Simulation summary

We ran r2SCAN+U+rVV10 shifted to the HSE06 gap on LiTiBr4 in P2/m and found that its refractive index at 32° from [001] at a wavelength of 589 nm is 1.99, its refractive index for 589 nm light polarised parallel to the b-axis is 2.06 and its refractive index for 589 nm light polarised at an angle of 32° to the a-axis is 2.19.